MS2 run on WCr4Ga (space group F-43m) finished: density of states within about 0.4 eV of the Fermi level = 0.582 states/eV per atom
r²SCAN run on Ge2SiC (space group R3m, rhombohedral) finished: density of states within about 0.4 eV of the Fermi level = 0.101 states/eV per atom
optB88-vdW run on CsCl-type ruthenium aluminide finished: density of states within about 0.4 eV of the Fermi level = 0.745 states/eV per atom
v2-sregTM run on Ag2HgGeS2Te2 (space group Fmm2), neutral Hg vacancy, 32-atom cell finished: density of states within about 0.4 eV of the Fermi level = 0.316 states/eV per atom
optB88-vdW run on Ga4Zn3PtSr2 (space group P-4m2, tetragonal), neutral vacant Sr site, supercell size: 30 atoms finished: density of states within about 0.4 eV of the Fermi level = 0.436 states/eV per atom
optB88-vdW run on SnRu2La5 (space group Fmmm, orthorhombic) finished: density of states within about 0.4 eV of the Fermi level = 0.868 states/eV per atom
MS1 run on cubic antiperovskite ZnFe3C finished: density of states within about 0.4 eV of the Fermi level = 0.831 states/eV per atom, spin polarisation near the Fermi level = -32.99 %, largest spin moment on one atom = 2.221 μB
optB86b-vdW run on MgNi4Zn (space group F-43m), In substituting for Zn, 1 in 4 finished: density of states within about 0.4 eV of the Fermi level = 0.968 states/eV per atom
r2SCAN-L run on Ta5S8 (space group C2/m, monoclinic) finished: density of states within about 0.4 eV of the Fermi level = 0.346 states/eV per atom
r²SCAN run on La8Ga2Si (space group P-1), neutral La vacancy (next to 1 Ga, 3 La and 2 Si), 33-atom cell finished: density of states within about 0.4 eV of the Fermi level = 0.998 states/eV per atom
vdW-DF-C09 run on InAlLa2O2 (space group P4mm, tetragonal) finished: density of states within about 0.4 eV of the Fermi level = 0.451 states/eV per atom
r²SCAN run on Ga2Ti3N (space group P4132, cubic), S dopant on a N site, 1 out of 4 finished: density of states within about 0.4 eV of the Fermi level = 0.597 states/eV per atom
PBEsol run on Heusler SnPd2Sc, Ti dopant on a Sc site, 1 out of 8 finished: density of states within about 0.4 eV of the Fermi level = 0.485 states/eV per atom
LDA run on B1 zirconium mononitride finished: density of states within about 0.4 eV of the Fermi level = 0.312 states/eV per atom
optB88-vdW run on Co8Ta3Ti (space group P-4m2, tetragonal), Sn dopant on a Ta site (next to 12 Co and 4 Ta), 1 out of 6 finished: density of states within about 0.4 eV of the Fermi level = 1.490 states/eV per atom, spin polarisation near the Fermi level = -16.37 %, net spin moment of the cell = 6.192 μB, largest spin moment on one atom = 0.429 μB
r²SCAN run on In2RhMg6 (space group P31m, trigonal), neutral Rh-on-In antisite defect, supercell size: 54 atoms finished: density of states within about 0.4 eV of the Fermi level = 0.364 states/eV per atom
HSE06 run on Pd3Sr2Ge (space group R-3m, rhombohedral), neutral vacant Sr site, supercell size: 24 atoms finished: density of states within about 0.4 eV of the Fermi level = 0.246 states/eV per atom
vdW-DF-cx run on PtIrGe (space group F-43m, cubic) finished: density of states within about 0.4 eV of the Fermi level = 0.342 states/eV per atom
HISS run on Al3Cu2PtZr3 (space group P31m, trigonal), neutral Pt-on-Al antisite defect, supercell size: 27 atoms finished: density of states within about 0.4 eV of the Fermi level = 0.473 states/eV per atom
HISS run on MoTa3 (space group P4/nmm, tetragonal) finished: density of states within about 0.4 eV of the Fermi level = 0.893 states/eV per atom
PBEsol run on SrPd3Au2 (space group P6/mmm), neutral Sr vacancy, 36-atom cell finished: density of states within about 0.4 eV of the Fermi level = 0.657 states/eV per atom
AM05 run on AlNi6Ti (space group P4/mmm, tetragonal) finished: density of states within about 0.4 eV of the Fermi level = 0.804 states/eV per atom
EV93 run on IrY4Mg3 (space group P4/mmm, tetragonal) finished: density of states within about 0.4 eV of the Fermi level = 0.818 states/eV per atom
r2SCAN+SOC run on Ba5ZnIn2 (space group Pbam) finished: density of states within about 0.4 eV of the Fermi level = 0.882 states/eV per atom
r2SCAN+SOC run on Ti3MgC (space group Pm-3m, cubic) finished: density of states within about 0.4 eV of the Fermi level = 0.573 states/eV per atom
PBEsol run on Bi4Y5S (space group I4/m, tetragonal) finished: density of states within about 0.4 eV of the Fermi level = 0.284 states/eV per atom
HSE06 run on Mo3VGe5Si3 (space group Pm, monoclinic), Sn dopant on a Ge site (site 1 of 5), 1 out of 10 finished: density of states within about 0.4 eV of the Fermi level = 0.207 states/eV per atom
rMS-RPBEl run on Al4AgLaGe2 (space group R-3m, rhombohedral), neutral vacant Ge site, supercell size: 32 atoms finished: density of states within about 0.4 eV of the Fermi level = 0.281 states/eV per atom
PBEsol run on La8GeSe7 (space group I4/mmm, tetragonal), neutral vacant La site (site 3 of 3), supercell size: 32 atoms finished: density of states within about 0.4 eV of the Fermi level = 0.483 states/eV per atom
rev-vdW-DF2 run on 4H-niobium diselenide, O dopant on a Se site (site 3 of 4), 1 out of 24 finished: density of states within about 0.4 eV of the Fermi level = 0.736 states/eV per atom
r2SCAN-L run on Al3Pt2 (space group P-3m1, trigonal), Mg dopant on a Pt site, 1 out of 18 finished: density of states within about 0.4 eV of the Fermi level = 0.184 states/eV per atom
N12 run on CuZrGe (space group I4/mmm, tetragonal) finished: density of states within about 0.4 eV of the Fermi level = 0.337 states/eV per atom